formula, space group, case, method, remark, CQ(¹⁷O) [MHz], net spin within the atom's Voronoi cell [electrons]
alpha-quartz SiO2, -, "complex of Si-site Al and a H interstitial defect (Al(Si)–H(i)), charge -1, spin 1/2, about C1 symmetry, nucleus: O with 1 Si at 1.57 Å and 1 Al at 1.73 Å, 2.24 Å from the atom with the most spin", r²SCAN on HSE06 geometries, this charge is never the stable one, -3.44, 0.037
monoclinic HfO2, -, "complex of a N interstitial defect and a N interstitial defect (N(i)–N(i)), charge -1, spin 1/2, about Ci symmetry, nucleus: O with 4 Hf at 2.15 to 2.26 Å, 4.54 Å from the atom with the most spin, mean of 2 alike", r²SCAN on HSE06 geometries, -, -0.77, 0.003
alpha-Al2O3, -, "O-site C (C(O)), charge +1, spin 1/2, about C1 symmetry, nucleus: O with 1 C at 1.56 Å and 3 Al at 1.86 to 2.06 Å, 1.56 Å from the atom with the most spin", r²SCAN on HSE06 geometries, this charge is never the stable one, -8.57, 0.032
InGaZnO4, P2/m, "Si on Ga's site next to Zn on Ga's site, Ga and Zn ordered in rows, charge +1, spin 1/2, about C1 symmetry, nucleus: O with 2 Ga at 1.91 to 2.14 Å and 2 Zn at 1.98 to 2.01 Å, 2.64 Å from the atom with the most spin", r²SCAN on HSE06 geometries, -, -2.37, 0.065